Simulation summary

Q: What does RPBE//rev-vdW-DF2 give for CH3C(O)2CHC(CH3)O* → acac* + O* on the Rh(111) surface (acac: acetylacetonate) (remark: not checked against measurements)?
A: The ΔE_rxn (species adsorbed separately) is -0.70 eV.

Task: estimate the r2SCAN+rVV10 result for wurtzite Al0.75Sc0.25N with Ga on 25% of the cation sites (stress-free, one quasi-random Al24Sc12Ga12N48 cell, single domain) (remark: this method missed its lab check).
Answer: 33 component of the piezoelectric strain tensor d 11.7 pm/V, 31 component of the piezoelectric strain tensor d -4.5 pm/V, 15 component of the piezoelectric strain tensor d -3.0 pm/V and piezoelectric strain coefficient d33,f of a laterally clamped film, along c 7.30 pm/V

Q: What does harmonic transition-state theory on RPBE//rev-vdW-DF2 give for the reaction Al(C2H5)2(acac)* → Al(C2H5)(acac)* + C2H5* on Al/Sc-terminated Al3Sc(111) (acac: acetylacetonate) (remark: the reactant is unbound in this method, so this means little)?
A: The log10(k_f/s⁻¹) at 200 °C is 1.2, the log10(k_f/s⁻¹) at 300 °C is 3.3 and the log10(k_f/s⁻¹) at 400 °C is 4.8.

Task: estimate the PBEsol on HSE06 geometries result for the oxygen interstitial paired with a nitrogen substitutional in elemental silicon (charge 0, spin 1/2, about C1 symmetry, nucleus: Si with 4 Si at 2.35 to 2.36 Å, 3.73 Å from the atom with the most spin) (remark: the isotropic part lacks core polarization).
Answer: ²⁹Si isotropic hyperfine coupling constant -28.2 MHz and anisotropic ²⁹Si hyperfine constant b (A∥ = a + 2b) -3.67 MHz

Q: What does DD-PBE0 give for O interstitial in amorphous In-Ga-Zn-O (In:Ga:Zn = 1:2:1) (at a site where it rests at charge 0 as a peroxide ion, with O bonded to Ga at 1.91 Å, Ga at 2.11 Å, and O bonded to Ga at 1.95 Å, Zn at 2.03 Å) (remark: a learned potential made the glass; not checked against measurements, and a related check on crystals missed; a single hole may be bound too weakly; one site in one model; includes a lasting rearrangement of the glass)?
A: The effective Hubbard correlation energy U of the defect is -1.15 eV.

Task: estimate the transition-state theory on ωB97M-V//r2SCAN+rVV10 result for the reaction O-H* + SiPh(OMe)3 → O-SiPh(OMe)2* + MeOH (SiPh(OMe)3 = trimethoxy(phenyl)silane) on a-Al2O3 with a surface OH coverage of 7.2 per nm² (2.22 nm² cell, gas at 10 Pa) (remark: r2SCAN+rVV10 missed its lab check on sticking probabilities; a higher saddle may lie on the way; a lower path may exist; an unconfirmed saddle; one patch of a glass that a learned potential made; the saddle may be that of another motion; the slab has a lower form; with estimated vibrations).
Answer: Arrhenius E_a of the reaction from the adsorbed state at 250 °C 0.40 eV, log k (base 10, k in s⁻¹) for the surface reaction from the adsorbed state at 250 °C 9.2, log10(k_−1/s⁻¹) for the reverse step at 250 °C 9.3 and log10 of the reaction probability per impingement at T = 250 °C 0.0

Q: What does rev-vdW-DF2 give for isolated Na atom on a suspended pristine 1H-TaS2 monolayer (at the transition state for passing through)?
A: The perpendicular distance from the mid-plane of the sheet is 1.14 Å, the electrons lost by Na according to Bader charge analysis is 0.81 e, the Hirshfeld spin moment of Na is 0.00 μ_B, the M_tot is 0 μ_B, the nearest-neighbour Na–S distance is 2.46 Å and the nearest-neighbour Na–Ta distance is 3.22 Å.

Q: What does HSE06 on r2SCAN+rVV10 geometries give for O in place of N at the 180° domain wall on (21-30) in wurtzite AlN (an IDB* with a kink every 2½ cells, whose step moves those kinks, at +2% biaxial strain across the polar axis, charge +1, one defect per 82 Å² of wall) (remark: not checked against measurements; uncorrected for its images' field, which can attract the wall)?
A: The defect binding energy at the domain wall, where positive values favour binding is 0.124 eV and the magnitude of the defect energy difference between the two domains is 0.000 eV.

Q: What does optB88-vdW//rev-vdW-DF2 give for Ir(cyclo[CCH2CH2CHCHCH2CH2CH])Cp adsorbed on Ir(111) (remark: the same calculation in rev-vdW-DF2 missed its lab check)?
A: The formation energy referenced to solid Ir and gas-phase CH4 and H2 is 11.02 eV.

Q: What does transition-state theory on RPBE with r2SCAN+rVV10's prefactor give for a single tin atom on the (110) face of molybdenum (remark: the same calculation in r2SCAN+rVV10 missed its lab check on barriers)?
A: The adatom hop rate per path along the easy diffusion direction at 25 °C is 930000 s⁻¹, the adatom hop rate per path along the easy diffusion direction at 100 °C is 1.7e+07 s⁻¹, the adatom hop rate per path along the easy diffusion direction at 250 °C is 4.9e+08 s⁻¹ and the adatom hop rate per path along the easy diffusion direction at 400 °C is 3.1e+09 s⁻¹.

Q: What does r²SCAN give for N on Si's site in β-Si3N4 (P63/m) (net spin 1 μB at charge -4 and 0 μB at charge -5) (remark: one charge is never the lowest (negative U); the same atoms are lower as another defect; an unsure charge correction)?
A: The ΔQ (-4/-5) is 3.37 amu^½ Å and the maximum ionic displacement between the -4 and -5 charge states is 0.57 Å.

Task: estimate the DD-r2SCAN result for Tc on Hf's site in monoclinic HfO2 (P21/c) (net spin 3 μB at charge 0 and 2 μB at charge -1).
Answer: ΔQ (0/-1) 1.45 amu^½ Å and maximum ionic displacement between the 0 and -1 charge states 0.13 Å

Q: What does harmonic transition-state theory on RPBE//rev-vdW-DF2 give for the reaction SiHI3* → SiHI2* + I* on Ru/Si-terminated CsCl-type RuSi(110) (remark: it probably has a faster way to split; DFT didn't follow the whole path; the reactant is unbound in this method, so this means little)?
A: The log10(k_f/s⁻¹) at 200 °C is 10.1, the log10(k_f/s⁻¹) at 300 °C is 10.5 and the log10(k_f/s⁻¹) at 400 °C is 10.8.

Q: What does r2SCAN+rVV10//rev-vdW-DF2 give for Co2P (Pnma) (remark: not checked against measurements)?
A: The free energy of formation from the elements (solid Co + black phosphorus) at 200 °C, harmonic approximation is -0.422 eV atom⁻¹, the free energy of formation from the elements (solid Co + black phosphorus) at 300 °C, harmonic approximation is -0.420 eV atom⁻¹ and the free energy of formation from the elements (solid Co + black phosphorus) at 400 °C, harmonic approximation is -0.419 eV atom⁻¹.

Q: What does r2SCAN on r2SCAN+rVV10 geometries give for the reaction Si-H + H2O → Si-OH + H2 of one molecule with one Si-H bond in silicon (amorphous, hydrogenated, 10 at.% H, cell formula H12Si108) (at one 1.5 Å bond picked for a low transition state, with the attacked Si bonded to H at 1.50, Si at 2.30, Si at 2.32 and Si at 2.32 Å, and the leaving H to 1 Si) (remark: not checked against measurements; a learned potential made the glass; some cells of the glass have a lower form)?
A: The reactant complex energy with respect to the isolated molecule and the empty glass is -0.30 eV.

Q: What does ωB97X-D3(BJ) give for gaseous TiCp(NMe2)⁻ (quartet, anion of: (cyclopentadienyl)(dimethylamido)titanium) (remark: a ground state's spin is unsure; more diffuse functions might bind the anion more)?
A: The vibrational zero-point energy is 4.414 eV.

Q: What does rev-vdW-DF2 give for Mo-site Y in free-standing 2H-MoTe2 single layer (remark: such values missed their lab check)?
A: The (+1/0) charge transition level above the VBM is -0.19 eV, the (+1/0) charge transition level below the CBM is 1.30 eV, the ε(+1/0) vs. vacuum is -5.27 eV, the (0/−1) charge transition level above the VBM is 0.49 eV, the (0/−1) charge transition level below the CBM is 0.61 eV and the ε(0/-1) vs. vacuum is -4.59 eV.

Task: estimate the DD-PBE0 on HSE06 geometries result for an aluminum substitutional on titanium in rutile titania (P4_2/mnm, No. 136) (charge +1, spin 1, about Cs symmetry, nucleus: O with 3 Ti at 1.95 to 1.96 Å, 2.73 Å from the atom with the most spin, mean of 4 alike).
Answer: ¹⁷O Fermi contact term -1.53 MHz, anisotropic ¹⁷O hyperfine coupling constant b (A∥ = a + 2b) -2.33 MHz, electric quadrupole interaction constant eQV_zz/h of O-17 1.48 MHz and Voronoi atomic spin population ρ 0.025 electrons

Q: What does r2SCAN+rVV10 on rescaled r2SCAN geometries give for the V_Ti–B complex in titanium trialuminide (I4/mmm, No. 139) (remark: not checked against measurements; a site further from the vacancy may bind it more)?
A: The base-10 logarithm of the number of vacancies per host atom needed to bind half of the boron atoms at 100 °C is -3.6, the base-10 logarithm of the number of vacancies per host atom needed to bind half of the boron atoms at 400 °C is -2.7 and the base-10 logarithm of the number of vacancies per host atom needed to bind half of the boron atoms at 800 °C is -2.3.

Task: estimate the ωB97X-D3(BJ) result for the gas-phase silylation Ir(EtCp)(cod) + SiH4 → Ir(SiH3)(cod) + EtCpH (EtCpH: 1-ethylcyclopentadiene, cod: 1,5-cyclooctadiene).
Answer: TS entropy at 298 K and 1 bar relative to separated reactants (singlet pathway, step 1 of 2) -152.1 J/(mol K) and ZPE correction to the TS enthalpy relative to the isolated reactants (singlet surface, step 1 of 2) 5.3 kJ mol⁻¹

Q: What does RPBE give for the fcc Ir(111) / D022 Al3Ti(112) junction (listed from the bottom up, matched at 13:3 surface cells, strained by up to 2.3%, each crystal's close-packed rows turned from the last one's by 21°) (remark: the same calculation in r2SCAN missed its lab check; an idealized interface)?
A: The work of adhesion of Al3Ti on Ir is 3.70 J m⁻².

Q: What does rev-vdW-DF2//r2SCAN+rVV10 give for MeOH adsorbed on bare hexagonal La2O3(0001) (coverage 0.83 per nm², intact) (remark: at best metastable, as a reacted form is lower in r2SCAN+rVV10)?
A: The adsorption energy, defined as E(adsorbate/surface) − E(surface) − E(free adsorbate) is -0.71 eV.

Q: What does ωB97M-V/SMD//B3LYP-D4 with no outer waters give for aqueous [MoOF3(OH)(H2O)]⁻ (distorted octahedral, doublet)?
A: The IAO charge on Mo is 1.90 e, the average net charge per F ligand from IAO population analysis is -0.63 e, the IAO-derived charge of the aquo ligand is 0.09 e, the partial charge of the oxo oxygen in the intrinsic atomic orbital basis is -0.59 e, the IAO charge on the hydroxide ligand is -0.50 e and the charge of the most positive hydrogen atom in the intrinsic atomic orbital basis is 0.424 e.

Task: estimate the ωB97X-D3(BJ) result for the product complex for the gas-phase ligand-exchange reaction SiBr4 + Al(CH3)3 → SiBr3CH3 + Al(CH3)2Br (singlet).
Answer: separation of the aluminum and bromine atoms between which the reaction forms a bond 2.30 Å and Mayer bond order for the aluminum–bromine bond established in the course of the reaction 1.01

Q: What does r²SCAN give for 1/2[1-11](110) slip in rhodium aluminide (Pm-3m, No. 221) (under 2% compressive biaxial strain in the plane) (remark: not checked against measurements)?
A: The ideal shear strength (atoms relaxed only normal to the slip plane) is 12.50 GPa and the GSFE at full slip (normal relaxation only) is 1190 mJ/m².

Task: estimate the ωB97X-D3(BJ) result for gaseous LaCp⁺ (doublet, cation of: (cyclopentadienyl)lanthanum).
Answer: min. La-C distance (centre to ligand) 2.619 Å and max. central atom-ligand distance d(La-C) 2.688 Å

Q: What does r²SCAN give for the N_O defect in a-In-Ga-Zn-O with a cation ratio of In:Ga:Zn = 2:1:3 (at an O site originally bonded to Ga at 1.86 Å, Zn at 1.95 Å, Ga at 1.95 Å, Fermi level at the conduction band minimum, against ½N2 and ½O2) (remark: a learned potential made the glass; not checked against measurements, and a related check on crystals missed; one site in one model)?
A: The defect formation energy E^f[X^q] for q = +1 is 4.95 eV and the defect formation energy E^f[X^q] for q = -1 is 3.83 eV.

Q: What does LAK on r2SCAN geometries give for an O atom (bonded to 1 In and 2 Ga at 1.81 to 2.13 Å) (the higher in coupling of 2 such) in amorphous In-Ga oxide (In:Ga = 1:2) (defect-free, quenched sample 1) (remark: such values missed their lab check; a learned potential made the glass)?
A: The oxygen-17 quadrupolar coupling C_Q is 4.15 MHz.

Q: What does transition-state theory on r2SCAN+rVV10 with RPBE's prefactor give for a single Cu adatom on Co(0001) with Ru in a quarter of its top layer (remark: not checked against measurements; the added element's arrangement is assumed)?
A: The adatom hop rate per path along the easy diffusion direction at 25 °C is 7.2e+08 s⁻¹, the adatom hop rate per path along the easy diffusion direction at 100 °C is 3.4e+09 s⁻¹, the adatom hop rate per path along the easy diffusion direction at 250 °C is 2e+10 s⁻¹ and the adatom hop rate per path along the easy diffusion direction at 400 °C is 5.3e+10 s⁻¹.

Q: What does RPBE//r2SCAN+rVV10 give for the etch reaction InF3(s) + 2 H2(g) → InH2F(g) + 2 HF(g) of InF3(s) (R-3c) (remark: only r2SCAN+rVV10 has a lab check's verdict)?
A: The overall reaction energy, normalised to the number of atoms removed is 2.41 eV.

Q: What does r2SCAN-D4//ωB97X-D3(BJ) give for gaseous MoH(CO) (name: carbonylhydridomolybdenum) (remark: not checked against measurements; a ground state's spin is unsure)?
A: The AEA is 1.14 eV and the E(neutral) − E(anion) at the anion's equilibrium geometry is 1.42 eV.

Q: What does r2SCAN+rVV10//rev-vdW-DF2 give for the reaction CH4* → CH3* + H* on Al-terminated θ-CuAl2(001) precovered with 4.1 CH3 per nm² (1.46 nm² cell) (remark: the same calculation in rev-vdW-DF2 missed its lab check on clean surfaces' barriers; the surface itself rearranges)?
A: The intrinsic activation energy of the surface step, from the adsorbed reactant is 1.71 eV, the reverse activation energy relative to the separately adsorbed products is 1.58 eV, the E_TS − E(gas-phase reactant) is 1.27 eV and the ΔE_TS relative to the clean surface (gas-phase reference for both) is 0.01 eV.